When the (110) surface of Co2FeAl [Fm-3m] (6.0 Å film) is calculated with GGA-PBE (remark: doubtful: it includes the strain energy of another functional's geometry), the surface energy is 2.67 J/m2.

When Sr2SnBiP2(110) [P4mm] (9.4-Å-thick slab) is calculated with r²SCAN, the surface energy is 0.42 J/m2.

When PbSb2O6-type SrSb2O6(11-20) [P-31m] (10.7-Å-thick slab) is calculated with PET-OMat-S+D3(BJ) (machine-learned potential), the surface energy is 1.41 J/m2.

When the (001) surface of TiGeSi [C2/c] (8.6 Å film) is calculated with PET-OMat-S (machine-learned potential), the surface energy is 1.47 J/m2.

We ran PET-MAD-S 1.6 (machine-learned potential) on CdTe(110) (13.8-Å-thick slab) and found that its surface energy is 0.29 J/m2.

We ran GGA-PBEsol on ZrSi2(001) [Fddd] (4.5-Å-thick slab) and found that its surface energy is 1.84 J/m2.

We ran GGA-PBEsol on NiCoS2(10-10) [P-3m1] (8.7-Å-thick slab) and found that its surface energy is 0.68 J/m2.

When Pd(001) (17.6-Å-thick slab) is calculated with PET-OMat-S (machine-learned potential), the surface energy is 1.48 J/m2. When Pd (fcc, Fm-3m) is measured, the mean surface energy is 2.1 J/m².

We ran GGA-PBEsol on In2BAs3(11-20) [P3m1] (4.0-Å-thick slab) and found that its surface energy is 0.24 J/m2.

We ran CHGNet 0.3.0 (machine-learned potential) on Pb3Sn(0001) [P63/mmc] (11.3-Å-thick slab) and found that its surface energy is 0.16 J/m2.

When Ru2PAs(010) [Pmc21] (6.5-Å-thick slab) is calculated with GGA-PBE, the surface energy is 1.89 J/m2.

We ran vdW-DF2 on WGeSi(100) [Cmmm] (4.7-Å-thick slab) (remark: doubtful: it includes the strain energy of another functional's geometry) and found that its surface energy is 1.06 J/m2.

We ran GGA-PBEsol on GaAlPSb(11-20) [P3m1] (12.3-Å-thick slab) and found that its surface energy is 0.43 J/m2.

When Sr2TiSnO6(100) [I4/m] (5.5-Å-thick slab) is calculated with rigid-ion Morse (force field) (remark: doubtful), the surface energy is 1.43 J/m2.

We ran PET-OMat-S (machine-learned potential) on Ga2AlAs3(11-20) [P3m1] (4.0-Å-thick slab) and found that its surface energy is 0.49 J/m2.

When In3PAsSb(010) [Imm2] (10.9-Å-thick slab) is calculated with r²SCAN (remark: doubtful: it includes the strain energy of another functional's geometry), the surface energy is 0.54 J/m2.

We ran MACE-MPA-0 (machine-learned potential) on SnGeO4(001) [P-421m] (6.1-Å-thick slab) and found that its surface energy is 0.90 J/m2.

When tetragonal ZrAl3(100) (10.0-Å-thick slab) is calculated with LDA (remark: doubtful: it includes the strain energy of another functional's geometry), the surface energy is 1.94 J/m2.

When 4H-Ag(0001) [P63/mmc] (4.7-Å-thick slab) is calculated with GGA-PBE, the surface energy is 0.74 J/m2. As measured, Ag (Fm-3m) has a mean surface energy of 1.14 J/m² (crystal-vapour).

We ran WC on B2 LuAu(110) (20.0-Å-thick slab) (remark: doubtful: it includes the strain energy of another functional's geometry) and found that its surface energy is 1.21 J/m2.

We ran r²SCAN on TiTaW2(010) [Cmm2] (6.8-Å-thick slab) (remark: doubtful: it includes the strain energy of another functional's geometry) and found that its surface energy is 2.85 J/m2.

When the (001) surface of PdBiSb [P-1] (12.6 Å film) is calculated with WC (remark: doubtful: it includes the strain energy of another functional's geometry), the surface energy is 0.44 J/m2.

When WCo(11-20) [P-6m2] (4.0-Å-thick slab) is calculated with r²SCAN (remark: doubtful: it includes the strain energy of another functional's geometry), the surface energy is 2.64 J/m2.

We ran PET-MAD-S 1.6 (machine-learned potential) on WMoSi4(010) [Cmmm] (7.9-Å-thick slab) and found that its surface energy is 2.10 J/m2.

When PdAu(110) [P4/nmm] (6.1-Å-thick slab) is calculated with SevenNet-l3i5 (machine-learned potential), the surface energy is 1.16 J/m2.

We ran GGA-PBEsol on TiIrO4(010) [P21/c] (9.2-Å-thick slab) and found that its surface energy is 1.51 J/m2.

When the (11-20) surface of CdHgSeTe [P3m1] (6.8 Å film) is calculated with GGA-PBE, the surface energy is 0.13 J/m2.

We ran optB88-vdW on TiPdSi2(010) [Pmc21] (9.5-Å-thick slab) (remark: doubtful: it includes the strain energy of another functional's geometry) and found that its surface energy is 1.54 J/m2.

When GaSb(110) (4.4-Å-thick slab) is calculated with PET-OMat-S (machine-learned potential), the surface energy is 0.38 J/m2.

We ran GGA-PBE on the (100) surface of PdNiSi2 [P21] (9.1 Å film) and found that its surface energy is 0.84 J/m2.

When the (10-10) surface of HfZr2N3 [P-3m1] (8.3 Å film) is calculated with r2SCAN+rVV10 (remark: doubtful: it includes the strain energy of another functional's geometry), the surface energy is 2.93 J/m2.

We ran GGA-PBEsol on the (001) surface of Ti2Pd3 [Cmcm] (9.1 Å film) and found that its surface energy is 1.77 J/m2.